compound	symmetry	method	result
Mg4GaSn2	I4/mmm	r2SCAN	density of states at the Fermi energy including spin-orbit interaction 0.25 per eV per atom
La2AuZn4Si3	P-4m2	r2SCAN	density of states at the Fermi energy including spin-orbit interaction 0.23 per eV per atom
ordered Hf0.75Zr0.25Al2	R3m	r2SCAN	density of states at the Fermi energy including spin-orbit interaction 0.23 per eV per atom; spin-orbit-corrected cohesive energy E_coh 4.90 eV atom⁻¹
Ca2CoPt4Ge3	P-4m2	r2SCAN	density of states at the Fermi energy including spin-orbit interaction 0.56 per eV per atom